First-principles data

PBEsol run on barium manganese molybdenum selenide (Ba2MnMoSe6) (space group I4/m) (remark: not the ground state; doubtful) finished: ΔEf = -0.97 eV atom⁻¹
r²SCAN run on D022 Al3Ta (space group I4/mmm), -1% uniaxial strain along [001] finished: D(E) averaged from about 0.2 eV below to about 0.2 eV above EF = 0.136 states/eV per atom
HSE06@PBE run on In6S5Te, 2D slab (remark: doubtful) finished: CBM depth below vacuum = 4.08 eV
PBE+D3(BJ) run on B5N6Sc (space group Amm2) finished: volumetric mass density = 2.655 g/cm3, mean distance to the closest neighbouring atom = 1.496 Å, a = 6.099 Å, b = 2.603 Å, lattice constant c = 14.42 Å, average of the 3 shortest interatomic distances from the Sc site = 1.859 Å
PBE+D3(BJ) run on S3SeW2 (space group Cm), at 2 GPa finished: longest W–neighbour distance in the first coordination sphere = 2.524 Å, relative volume change = -3.390 %
PBE run on Cd4S3Se (space group P3m1), at 2 GPa finished: cell volume per atom = 26.0 Å³ per atom
rev-vdW-DF2 run on Si5C7 (space group Amm2), at 2 GPa finished: longest C–neighbour distance in the first coordination sphere = 1.759 Å, relative volume change = -6.272 %
LDA run on 2H-S2Sn finished: cell volume per atom = 21.8 Å³ per atom
PET-MAD-S 1.6 (machine-learned potential) run on F3Sb (space group Pm-3m) (remark: without LO-TO splitting) finished: highest Γ-point phonon frequency = 131 cm-1
PBE+D3(BJ) run on In8Te2Se5S, sheet, -3% uniaxial strain in its plane, at right angles to a shortest lattice vector finished: hole effective mass mh* harmonically averaged over directions = 0.586 m0
WC run on BrPbS2Sb (space group C2/m), +2% uniaxial strain along [100] finished: electron effective mass m* = 0.29 m0
PBEsol run on hafnium zirconium oxide (HfZrO4) (space group P2_1/m), -1% biaxial strain in the (001) plane finished: computed min. direct gap = 4.240 eV
r²SCAN run on Fe-Co compound Fe2Co5 (space group I4/mmm), -0.5% biaxial strain in the (001) plane finished: net magnetization = 2.07 μB/atom
r²SCAN run on In2O6SiZn (space group P-6m2) finished: ΔEf = -1.91 eV atom⁻¹
PBE run on Mg4S2SeTe (space group P3m1) finished: volumetric mass density = 2.874 g/cm3, mean distance to the closest neighbouring atom = 2.529 Å, a = 4.215 Å, lattice constant c = 13.82 Å, average of the 4 shortest interatomic distances from the Mg site = 2.590 Å
PBE run on indium hydride (InH3) (space group R-3c), on the lattice of RuH3 finished: D(E) averaged from about 0.4 eV below to about 0.4 eV above EF = 0.050 states/eV per atom